graphite (C) (P63/mmc), substitutional P dopant (site 1 of 2), 1-in-36 replacement
functional: DFT-LDA
remark: doubtful: the moment doesn't fit the electron count, so bands are partly filled on this k-mesh
total magnetization of the cell: 0.632 μ_B
largest local magnetic moment (spin contribution): 0.130 μ_B

ordered Cd0.5Mg0.5S (P3m1), neutral vacant Cd site, 36 atoms/cell
functional: r²SCAN+D4
total magnetization of the cell: 2 μ_B
largest local magnetic moment (spin contribution): 0.266 μ_B

Ta2O5 (Pmmn), Hf incorporated on the Ta sublattice, 12.5% Hf doping
functional: DFT (PBEsol)
remark: doubtful: the moment doesn't fit the electron count, so bands are partly filled on this k-mesh
total magnetization of the cell: 0.746 μ_B
largest local magnetic moment (spin contribution): 0.120 μ_B

2H-GaS, P incorporated on the S sublattice, 1-in-16 replacement
functional: r²SCAN+D3(BJ)
total magnetization of the cell: 1 μ_B
largest local magnetic moment (spin contribution): 0.199 μ_B

CrSiTe3, neutral Cr on the Si site in a sheet, 30 atoms/cell
functional: DFT (r2SCAN)
total magnetization of the cell: 20 μ_B
largest local magnetic moment (spin contribution): 3.327 μ_B

RbCuHfN2 (P-4m2), Pd substituting for Cu, 1 in 6
functional: DFT (PBE)
total magnetization of the cell: 0.930 μ_B
largest local magnetic moment (spin contribution): 0.276 μ_B

layered LiCoO2 (R-3m), neutral Co on the Li site, 28-atom supercell at +2% (0001) epitaxial strain
functional: DFT (PBE)
total magnetization of the cell: 2 μ_B
largest local magnetic moment (spin contribution): 1.809 μ_B

K5Te3 (P-1), Bi incorporated on the Te sublattice (10-fold site), 1-in-12 replacement
functional: DFT (r2SCAN)
remark: doubtful: the moment doesn't fit the electron count, so bands are partly filled on this k-mesh
total magnetization of the cell: 2 μ_B
largest local magnetic moment (spin contribution): 0.974 μ_B

ordered Na0.75Li0.25I (P-43m), neutral Cu in an interstitial position, 32 atoms/cell
functional: PBE+U
total magnetization of the cell: 0.961 μ_B
largest local magnetic moment (spin contribution): 0.207 μ_B

Li6VCl8 Suzuki phase, neutral vacant Li site, 30 atoms/cell
functional: DFT-LDA
total magnetization of the cell: 5 μ_B
largest local magnetic moment (spin contribution): 2.109 μ_B

TiSnS3Se (P3m1), neutral vacant Ti site, 24 atoms/cell
functional: vdW-DF-cx
remark: doubtful
total magnetization of the cell: 0.491 μ_B
largest local magnetic moment (spin contribution): 0.093 μ_B

BaPbTi2O6 (I4mm), Sb incorporated on the Pb sublattice, 1-in-4 replacement
functional: DFT (PBEsol)
remark: doubtful: the moment doesn't fit the electron count, so bands are partly filled on this k-mesh
total magnetization of the cell: 0.777 μ_B
largest local magnetic moment (spin contribution): 0.181 μ_B

GaSe, neutral vacant Ga site (site 1 of 3) in a sheet, 36 atoms/cell
functional: DFT (PBE)
remark: doubtful
total magnetization of the cell: 0.491 μ_B
largest local magnetic moment (spin contribution): 0.189 μ_B

ordered LuTa0.5Nb0.5O4 (P2), neutral vacant Lu site (site 2 of 2), 24 atoms/cell
functional: mBJ
total magnetization of the cell: 3 μ_B
largest local magnetic moment (spin contribution): 0.572 μ_B

ordered AlP0.875As0.125 (R3m), neutral vacant Al site (site 5 of 8), 48 atoms/cell
functional: r²SCAN+D3(BJ)
remark: doubtful
total magnetization of the cell: 2.971 μ_B

ZnTlGaO4 (R3m), N incorporated on the O sublattice (next to 1 Ga), 1-in-16 replacement
functional: PBE+D4
total magnetization of the cell: 1 μ_B
largest local magnetic moment (spin contribution): 0.558 μ_B

InGaTe2, Cd substituting for Ga in a sheet, 1 in 9
functional: HSE06@PBE
remark: doubtful
total magnetization of the cell: 0.990 μ_B

Si2CO6 (C2), neutral H in an interstitial position, 36 atoms/cell
functional: RPBE
total magnetization of the cell: 1 μ_B
largest local magnetic moment (spin contribution): 0.282 μ_B

Li2TaNbO6 (R3), neutral Li vacancy (site 1 of 2), 40-atom cell
functional: DFT (PBE)
total magnetization of the cell: 0.999 μ_B
largest local magnetic moment (spin contribution): 0.113 μ_B

Mg2CoO4 (Fd-3m), neutral Mg-on-Co antisite, 28-atom cell
functional: MS2
total magnetization of the cell: 6.951 μ_B
largest local magnetic moment (spin contribution): 3.146 μ_B

ordered Cd0.5Hg0.5Se (P-4m2), Bi incorporated on the Se sublattice, 6.25% Bi doping
functional: DFT (PBEsol)
remark: doubtful: the moment doesn't fit the electron count, so bands are partly filled on this k-mesh
total magnetization of the cell: 0.587 μ_B
largest local magnetic moment (spin contribution): 0.096 μ_B

gray selenium (Se), substitutional Sb dopant, 1-in-27 replacement
functional: PBE+D3(BJ)
remark: doubtful
total magnetization of the cell: 0.154 μ_B
largest local magnetic moment (spin contribution): 0.024 μ_B

CaCH2O3Cl (C2/m), neutral Li interstitial, 32-atom cell
functional: PBE+D3
total magnetization of the cell: 1 μ_B
largest local magnetic moment (spin contribution): 0.271 μ_B

InGa3Te2Se2 (P3m1), neutral In-on-Te antisite (next to 3 Ga), 32-atom cell
functional: RPBE+D3
remark: doubtful
total magnetization of the cell: 0.356 μ_B
largest local magnetic moment (spin contribution): 0.025 μ_B

WMoSeTe3 (P3m1), Bi substituting for Te (site 3 of 3), 1 in 12
functional: DFT (PBE)
remark: doubtful: the moment doesn't fit the electron count, so bands are partly filled on this k-mesh
total magnetization of the cell: 0.722 μ_B
largest local magnetic moment (spin contribution): 0.120 μ_B

NiO (R-3m), Cr incorporated on the Ni sublattice, 1-in-14 replacement
functional: DFT (PBEsol)
remark: doubtful: the moment doesn't fit the electron count, so bands are partly filled on this k-mesh
total magnetization of the cell: 1.767 μ_B
largest local magnetic moment (spin contribution): 2.753 μ_B

ordered Hf0.75Zr0.25O2 (Amm2), neutral vacant Hf site (site 1 of 2), 24 atoms/cell
functional: optB86b-vdW
total magnetization of the cell: 2.078 μ_B
largest local magnetic moment (spin contribution): 0.590 μ_B

ordered Sn1.5Ge0.5SiN4 (Imm2), neutral vacant N site (next to 1 Ge, 1 Si and 2 Sn), 28 atoms/cell
functional: PBE+D3
remark: doubtful
total magnetization of the cell: 0.321 μ_B
largest local magnetic moment (spin contribution): 0.056 μ_B

Y3GaAlN5 (Cm), neutral vacant Y site (site 3 of 3), 30 atoms/cell
functional: vdW-DF-cx
remark: doubtful: the moment doesn't fit the electron count, so bands are partly filled on this k-mesh
total magnetization of the cell: 1.837 μ_B
largest local magnetic moment (spin contribution): 0.383 μ_B

ordered Cd0.5Zn0.5Te (P3m1), Bi incorporated on the Cd sublattice, 1-in-9 replacement
functional: HSEsol
remark: doubtful
total magnetization of the cell: 0.999 μ_B

KYS2 (R-3m), P incorporated on the S sublattice, 1-in-26 replacement
functional: DFT (PBE)
total magnetization of the cell: 1 μ_B
largest local magnetic moment (spin contribution): 0.399 μ_B

WMo3SeTe7 (P3m1), Cl substituting for Te (site 5 of 7), 1 in 28
functional: rVV10
remark: doubtful
total magnetization of the cell: 0.109 μ_B
largest local magnetic moment (spin contribution): 0.016 μ_B